Task: estimate the HSE06 result for a N-vacancy complex (v_Ge–N_Ge) in α-germanium (exp. lattice, q = -3, C3v).
Answer: N–Ge separation averaged over 3 neighbours of the defect's nitrogen atom (64-site supercell, single-k-point sampling) 1.954 Å